DFT results

Calculations on Bi-site Pb (Pb_Bi) in monoclinic BiSbTe3 (P2/m, No. 10) (alloy with an ordered atomic arrangement) with DD-RSH-CAM yield a nearest-neighbour Pb–Te distance, charge state -1 of 3.14 Å and a distance of the Pb atom from the lattice site, charge -1 of 0.04 Å.